r2SCAN+rVV10 predicts that non-crystalline Ta<sub>2</sub>O<sub>5</sub>-SiO<sub>2</sub> (molar ratio 56.2:43.8) (remark: a learned potential made the glass) has a density of 5.972 g/cm3, a Young modulus of 79.7 GPa, an average coordination number of the cations of 5.10, an avg. bond length of 1.871 angstrom and an energy of formation from the elements of -2.99 eV/atom.

r2SCAN with HSE06's shift gives non-crystalline SnO<sub>2</sub>-In<sub>2</sub>O<sub>3</sub>-Al<sub>2</sub>O<sub>3</sub> (molar ratio 73.4:22.8:3.8) (remark: a learned potential made the glass) a calculated E<sub>g</sub> (Tauc) of 2.20 eV and a n (λ = 633 nm) of 2.083.

r2SCAN+rVV10 gives non-crystalline Nb<sub>2</sub>O<sub>5</sub>-SiO<sub>2</sub> (molar ratio 62.6:37.4) (remark: a learned potential made the glass) a density of 3.746 g/cm3, a Young modulus of 67.7 GPa, an average coordination number of the cations of 5.15, an avg. bond length of 1.888 angstrom and an energy of formation from the elements of -2.86 eV/atom.

DFT (r2SCAN) predicts that non-crystalline Zr<sub>0.67</sub>Hf<sub>0.24</sub>La<sub>0.09</sub>O<sub>1.35</sub>N<sub>0.4</sub> (remark: a learned potential made the glass) has a static dielectric constant of 26.0.

DFT (r2SCAN) gives amorphous In56Ga29Zn10W5 oxide (remark: a learned potential made the glass) a static dielectric constant of 15.5.

r2SCAN+rVV10 gives non-crystalline La<sub>2</sub>O<sub>3</sub>-Ta<sub>2</sub>O<sub>5</sub>-Al<sub>2</sub>O<sub>3</sub> (molar ratio 61:33:6) (remark: a learned potential made the glass) a density of 6.970 g/cm3, a Young modulus of 94.3 GPa, an average coordination number of the cations of 6.70, an avg. bond length of 2.330 angstrom and an energy of formation from the elements of -3.53 eV/atom.

DFT (r2SCAN) gives non-crystalline Hf<sub>0.8</sub>Y<sub>0.12</sub>Sr<sub>0.08</sub>O<sub>1.7</sub>N<sub>0.11</sub> (remark: a learned potential made the glass) a static dielectric constant of 18.7.

r2SCAN+rVV10 gives amorphous La54Y24Al22 oxynitride with 39% N (remark: a learned potential made the glass) a density of 5.479 g/cm3, a Young modulus of 90.4 GPa, an average coordination number of the cations of 5.42, an avg. bond length of 2.346 angstrom and an energy of formation from the elements of -2.70 eV/atom.

DFT (r2SCAN) predicts that non-crystalline HfO<sub>2</sub>-Ta<sub>2</sub>O<sub>5</sub> (molar ratio 87.6:12.4) (remark: a learned potential made the glass) has a static dielectric constant of 19.1.

r2SCAN+rVV10 predicts that amorphous Si64Ca36 oxide (remark: a learned potential made the glass) has a density of 2.640 g/cm3, a Young modulus of 65.2 GPa, an average coordination number of the cations of 4.77, an avg. bond length of 1.985 angstrom and an energy of formation from the elements of -3.13 eV/atom.

r2SCAN+rVV10 gives non-crystalline TiO<sub>2</sub>-Nb<sub>2</sub>O<sub>5</sub>-ZrO<sub>2</sub> (molar ratio 66.7:11.1:22.2) (remark: a learned potential made the glass) a density of 4.452 g/cm3, a Young modulus of 123 GPa, an average coordination number of the cations of 5.86, an avg. bond length of 1.997 angstrom and an energy of formation from the elements of -3.27 eV/atom.

DFT (r2SCAN) gives non-crystalline As<sub>37</sub>Se<sub>30</sub>S<sub>17</sub>Ge<sub>16</sub> (remark: a learned potential made the glass) a static dielectric constant of 9.40.

r2SCAN+rVV10 predicts that non-crystalline Te<sub>42</sub>Ge<sub>29</sub>Se<sub>16</sub>Si<sub>13</sub> (remark: a learned potential made the glass) has a density of 4.760 g/cm3, a Young modulus of 22.4 GPa, an average number of nearest neighbors per atom of 2.80, an avg. bond length of 2.553 angstrom and an energy of formation from the elements of -0.0384 eV/atom.

DFT (r2SCAN) predicts that non-crystalline ZrO<sub>2</sub>-doped TeO<sub>2</sub> (13 mol% ZrO<sub>2</sub>) (remark: a learned potential made the glass) has a static dielectric constant of 21.4.

r2SCAN with HSE06's shift predicts that non-crystalline Hf<sub>0.67</sub>Si<sub>0.23</sub>La<sub>0.1</sub>O<sub>1.44</sub>N<sub>0.34</sub> (remark: a learned potential made the glass) has a calculated E<sub>g</sub> (Tauc) of 4.23 eV and a n (λ = 633 nm) of 2.078.

r2SCAN+rVV10 gives amorphous Sb38As30Se32 (remark: a learned potential made the glass) a density of 5.415 g/cm3, a Young modulus of 26.9 GPa, an average number of nearest neighbors per atom of 2.81, an avg. bond length of 2.648 angstrom and an energy of formation from the elements of -0.0212 eV/atom.

r2SCAN with HSE06's shift predicts that non-crystalline HfO<sub>2</sub>-TiO<sub>2</sub>-Ta<sub>2</sub>O<sub>5</sub> (molar ratio 58.7:32.6:8.7) (remark: a learned potential made the glass) has a calculated E<sub>g</sub> (Tauc) of 4.41 eV and a n (λ = 633 nm) of 2.189.

DFT (r2SCAN) gives non-crystalline Ge<sub>43</sub>As<sub>27</sub>Te<sub>16</sub>Se<sub>14</sub> (remark: a learned potential made the glass) a static dielectric constant of 23.4.

hybrid DFT (HSE06) predicts that non-crystalline Se<sub>74</sub>Ge<sub>26</sub> (remark: a learned potential made the glass) has a calculated bandgap without tail states of 2.37 eV.

r2SCAN with HSE06's shift predicts that non-crystalline ZrO<sub>2</sub>-Y<sub>2</sub>O<sub>3</sub> (molar ratio 71:29) (remark: a learned potential made the glass) has a calculated E<sub>g</sub> (Tauc) of 5.11 eV and a n (λ = 633 nm) of 2.097.

DFT (r2SCAN) gives non-crystalline SnO<sub>2</sub>-In<sub>2</sub>O<sub>3</sub>-Ga<sub>2</sub>O<sub>3</sub>-ZnO (molar ratio 60.4:16.4:9.4:13.8) (remark: a learned potential made the glass) a static dielectric constant of 14.2.

r2SCAN with HSE06's shift gives non-crystalline HfO<sub>2</sub>-Ga<sub>2</sub>O<sub>3</sub>-ZrO<sub>2</sub> (molar ratio 77.5:15.6:6.9) (remark: a learned potential made the glass) a calculated E<sub>g</sub> (Tauc) of 5.38 eV and a n (λ = 633 nm) of 2.054.

r2SCAN with HSE06's shift predicts that non-crystalline HfO<sub>2</sub>-Al<sub>2</sub>O<sub>3</sub>-La<sub>2</sub>O<sub>3</sub> (molar ratio 62.1:20:17.9) (remark: a learned potential made the glass) has a calculated E<sub>g</sub> (Tauc) of 5.63 eV and a n (λ = 633 nm) of 1.977.

r2SCAN with HSE06's shift gives non-crystalline TiO<sub>2</sub>-GeO<sub>2</sub>-Ta<sub>2</sub>O<sub>5</sub> (molar ratio 79.6:15.7:4.7) (remark: a learned potential made the glass) a calculated E<sub>g</sub> (Tauc) of 4.12 eV and a n (λ = 633 nm) of 2.307.

r2SCAN+rVV10 predicts that non-crystalline C<sub>26</sub>Si<sub>74</sub> (density 2.389 g/cm³) (remark: a learned potential made the glass) has a Young modulus of 150 GPa, an avg. bond length of 2.153 angstrom, an energy of formation from the elements of 0.275 eV/atom and a pressure P of -6.1 GPa.

r2SCAN+rVV10 gives amorphous Hf57Al23Zr13La7 oxynitride with 40% N (remark: a learned potential made the glass) a density of 7.685 g/cm3, a Young modulus of 138 GPa, an average coordination number of the cations of 5.53, an avg. bond length of 2.114 angstrom and an energy of formation from the elements of -2.76 eV/atom.

r2SCAN+rVV10 predicts that non-crystalline Si<sub>57</sub>N<sub>20</sub>H<sub>16</sub>O<sub>7</sub> (density 2.303 g/cm³) (remark: a learned potential made the glass) has a Young modulus of 110 GPa, an average number of nearest neighbors per atom of 3.58, an avg. bond length of 2.040 angstrom, an energy of formation from the elements of -0.503 eV/atom and a pressure P of -0.36 GPa.

r2SCAN with HSE06's shift gives non-crystalline Ta<sub>2</sub>O<sub>5</sub>-ZrO<sub>2</sub>-MgO (molar ratio 43.9:31.7:24.5) (remark: a learned potential made the glass) a calculated E<sub>g</sub> (Tauc) of 4.83 eV and a n (λ = 633 nm) of 2.089.

r2SCAN+rVV10 predicts that non-crystalline SiO<sub>2</sub>-Na<sub>2</sub>O (molar ratio 88.3:11.7) (remark: a learned potential made the glass) has a density of 2.318 g/cm3, a Young modulus of 58.4 GPa, an average coordination number of the cations of 4.23, an avg. bond length of 1.834 angstrom and an energy of formation from the elements of -2.88 eV/atom.

r2SCAN with HSE06's shift predicts that non-crystalline S<sub>66</sub>Ge<sub>19</sub>As<sub>15</sub> (remark: a learned potential made the glass; this method failed a lab check: Tauc gap, between like materials) has a calculated E<sub>g</sub> (Tauc) of 2.56 eV.

DFT (r2SCAN) predicts that non-crystalline Te<sub>38</sub>As<sub>24</sub>Se<sub>23</sub>Ge<sub>15</sub> (remark: a learned potential made the glass) has a static dielectric constant of 16.9.

r2SCAN with HSE06's shift predicts that non-crystalline Ta<sub>2</sub>O<sub>5</sub>-BaO-TiO<sub>2</sub>-GeO<sub>2</sub> (molar ratio 35.1:25.7:23:16.2) (remark: a learned potential made the glass) has a calculated E<sub>g</sub> (Tauc) of 4.57 eV and a n (λ = 633 nm) of 2.012.